bare Mo(110), band of the symmetric N-H stretch of NH2 bonded to two Mo (one mode per cell) at the reacting site before the step NH2* → NH* + H* (earlier: NH2 is adsorbed alone), 1.1 nm² cell | rev-vdW-DF2 (remark: such values missed their lab check in r2SCAN+rVV10) | ν̃_harm 3305 cm⁻¹
SiO2(101) (α-cristobalite, 4.9 single silanols/nm²), band of the Si-O stretch of OH bonded to Si (mixed with the motion of the slab's own bonds; bend of OH bonded to Si; the higher in wavenumber of 2 such; 4 modes per cell) at the reacting site after the step O-H* + MoCl5 → O-MoCl4* + HCl, lateral cell size 1.6 nm² | GGA-PBEsol (remark: such values missed their lab check in r2SCAN+rVV10; the product may have lower forms) | intensity-weighted centroid of the harmonic frequencies 963 cm⁻¹
amorphous InGaZnO4 with 6.9 OH per nm², band of the symmetric Mo-O stretch of O bonded to Mo (one mode per cell) at the reacting site before the step O-MoO2Cl* + H2O → O-MoO2(OH)* + HCl (earlier: MoO2Cl2 binds at O-H and loses Cl as HCl), 1.2 nm² cell | GGA-PBEsol (remark: such values missed their lab check in r2SCAN+rVV10; one small patch, and a learned potential made the glass) | ν̃_harm 968 cm⁻¹
cubic Y2O3, nitrogen–calcium defect pair (N_O–Ca_Y), charge +3, C1 symmetry, local vibrational mode: the 2nd highest of 3, an asymmetric O-N-O stretch | r²SCAN (remark: its lab check passed, but had no case like this) | ν_harm 884 cm⁻¹ | harmonic wavenumber after ¹⁴N → ¹⁵N isotopic substitution at the defect N atom 866 cm⁻¹
alpha-Al2O3 in R-3c, C on Al's site next to La on Al's site, charge -1, C1 symmetry, local vibrational mode: the highest of 2 | PBEsol at r²SCAN's lattice (remark: its lab check passed, but had no case like this) | ν_harm 1087 cm⁻¹
wurtzite GaN in P63mc, Mn on Ga's site next to P on N's site, charge +2, C3v symmetry, local vibrational mode: the highest of 2, mainly a stretch of Mn-P, in a phonon gap | HSE06 at r²SCAN's lattice (remark: its lab check passed, but had no case like this) | ν_harm 443 cm⁻¹
rock-salt MgO, lithium–boron defect pair (Li_Mg–B_Mg), charge 0, Cs symmetry, local vibrational mode: the highest of 4 | RPBE at r²SCAN's lattice (remark: its lab check passed, but had no case like this) | ν_harm 1183 cm⁻¹
β-Si3N4(0001) surface terminated with 6.0 NH2 and 6.0 NH per nm², band of the rock of CH3 bonded to C (mixed with the C-C stretch of CH3 bonded to C; the 3rd highest in wavenumber of 4 such; 4 modes per cell) at the reacting site after the step N-H* + Mo(NtBu)2(NMe2)2 → N-Mo(NtBu)2(NMe2)* + HNMe2, lateral cell size 1.5 nm² | GGA-PBEsol (remark: such values missed their lab check in r2SCAN+rVV10; the product may have lower forms) | intensity-weighted centroid of the harmonic frequencies 895 cm⁻¹
a-HfO2 terminated by OH at an areal density of 6.7 nm⁻², band of the bend of OH bonded to two Hf (the 5th highest in wavenumber of 7 such; 2 modes per cell) at the reacting site after the step O-HfCl3* + H2O → O-HfCl2(OH)* + HCl (earlier: HfCl4 binds at O-H and loses Cl as HCl), lateral cell size 1.2 nm² | GGA-PBEsol (remark: such values missed their lab check in r2SCAN+rVV10; one small patch, and a learned potential made the glass; the product may have lower forms) | intensity-weighted centroid of the harmonic frequencies 717 cm⁻¹
hexagonal La2O3, vacancy–aluminum defect pair (Va_O–Al_La), charge +2, at a 6-fold site of O, 4-fold site of O and a 4-fold site of O, C1 symmetry, local vibrational mode: the 3rd highest of 4, mainly a stretch of O-Al | RPBE at r²SCAN's lattice (remark: its lab check passed, but had no case like this) | ν_harm 616 cm⁻¹
zinc-blende SiGe, phosphorus dopant on a germanium site (P_Ge), an ordered alloy, charge +1, Td symmetry, local vibrational mode: the 2nd highest of 2, degenerate, in a phonon gap | r²SCAN (remark: its lab check passed, but had no case like this) | ν_harm 253 cm⁻¹ | vibrational wavenumber in the harmonic approximation using a cell with 64 sites and a single k point 251 cm⁻¹
HfSiO4 in I41/amd, P on Si's site next to a vacancy of Si, charge 0, C1 symmetry, local vibrational mode: the 2nd highest of 2 | r²SCAN (remark: its lab check passed, but had no case like this; may lie within the host's longitudinal optical band) | ν_harm 1141 cm⁻¹
Ge(100)-2×1 saturated with one SH and one H per dimer (SH groups aligned on one side of the row), band of the Ge-S stretch of SH bonded to Ge (3 modes per cell) at the reacting site before the step S-H* + Hf(NMe2)4 → S-Hf(NMe2)3* + HNMe2, lateral cell size 1.3 nm² | GGA-PBEsol | intensity-weighted centroid of the harmonic frequencies 370 cm⁻¹
zinc-blende CdTe in F-43m, #216, phosphorus–arsenic defect pair (P_Te–As_Te), charge +2, C1 symmetry, further mode above the host's phonon bands: the highest of 4 calculated, largest on a Cd with 3 Te as neighbours | r²SCAN (remark: the defect has a further local mode, which wasn't calculated) | ν_harm 180 cm⁻¹
ZrHfO4 in Pc, #7, nitrogen–aluminum defect pair (N_O–Al_Zr), polar orthorhombic phase, Hf and Zr in alternate (001) planes, charge +3, at a 3-fold site of O, C1 symmetry, local vibrational mode: the highest of 2 | r²SCAN (remark: its lab check passed, but had no case like this) | ν_harm 1156 cm⁻¹ | harmonic wavenumber after ¹⁴N → ¹⁵N isotopic substitution at the defect N atom 1134 cm⁻¹
bare Si(001) slab with the (2×1) reconstruction, band of the antisymmetric Si-Cl stretch of Cl bonded to Si (2 modes per cell) at the reacting site after the step SiHCl3(g) → SiCl3* + H* (at the two atoms of one dimer (bare Si and bare Ge)), lateral cell size 2.4 nm² | r²SCAN+rVV10 (remark: the product may have lower forms) | intensity-weighted centroid of the harmonic frequencies 568 cm⁻¹ | harmonic wavenumber ν̃ of the deuterated analogue (D instead of H) 568 cm⁻¹
cubic BN, hydrogen–carbon defect pair (H_i–C_B), charge -2, C1 but nearly Cs symmetry, local vibrational mode: the 2nd highest of 3, a bend or wag of H across its bond to C | PBEsol at r²SCAN's lattice | ν_harm 1565 cm⁻¹
4H-SiC, scandium–boron defect pair (Sc_Si–B_Si), 4H polytype, charge 0, C1 symmetry, local vibrational mode: the 2nd highest of 3, mostly of atoms other than the defect's B, in a phonon gap | RPBE at r²SCAN's lattice (remark: its lab check passed, but had no case like this) | ν_harm 670 cm⁻¹
bixbyite In2O3, silicon–germanium defect pair (Si_In–Ge_In), charge +2, C1 symmetry, local vibrational mode: the highest of 5 found about its light atoms, mainly a stretch of O-Si | PBEsol at r²SCAN's lattice (remark: its lab check passed, but had no case like this) | ν_harm 766 cm⁻¹
uncovered (111) face of rhodium, band of the C-C stretch of CH bonded to two C and Ru (the lower in wavenumber of 2 such; one mode per cell) at the reacting site after the step RuCp2 → Ru(C5H5)* + C5H5*, lateral cell size 1.0 nm² | rev-vdW-DF2 (remark: such values missed their lab check in r2SCAN+rVV10; the product may have lower forms) | ν̃_harm 1102 cm⁻¹
Ir(111) with fcc-site O at one-quarter-monolayer coverage in a (2×2) arrangement, band of the rock of CH2 bonded to C and Ir (mixed with the skeletal bend at C bonded to three C and Pt; one mode per cell) at the reacting site after the step Pt(MeCp)Me3 → C9H15Pt* + H* (Pt(MeCp)Me3 dissociates at a C-H bond of the ring's methyl), lateral cell size 1.0 nm² | r²SCAN+rVV10 (remark: such values missed their lab check in r2SCAN+rVV10; the product may have lower forms; less sure, as it couples to atoms that were held) | ν̃_harm 349 cm⁻¹ | harmonic wavenumber ν̃ of the deuterated analogue (D instead of H) 297 cm⁻¹
zinc-blende GaP, oxygen–magnesium defect pair (O_P–Mg_Ga), charge 0, C3v symmetry, local vibrational mode: the highest of 2, shared by the defect's Mg and O | PBEsol at r²SCAN's lattice (remark: the cell may be too small; may lie within the host's longitudinal optical band) | vibrational wavenumber in the harmonic approximation using a cell with 64 sites and a single k point 406 cm⁻¹
bare Ru(0001), band of the skeletal bend at CH bonded to two C, Pt and Ru (the lower in wavenumber of 2 such; one mode per cell) at the reacting site after the step Pt(MeCp)Me3 → C9H15Pt* + H* (Pt(MeCp)Me3 dissociates at a C-H bond of the ring's methyl), 1.0 nm² cell | r²SCAN+rVV10 (remark: such values missed their lab check in r2SCAN+rVV10; the product may have lower forms) | ν̃_harm 463 cm⁻¹ | harmonic wavenumber ν̃ of the deuterated analogue (D instead of H) 448 cm⁻¹
monoclinic ZrO2 in P21/c, Ti on Zr's site next to interstitial O, charge +1, C1 symmetry, local vibrational mode: the only one, mainly a stretch of O-O | HSE06 at r²SCAN's lattice (remark: its lab check passed, but had no case like this) | ν_harm 1138 cm⁻¹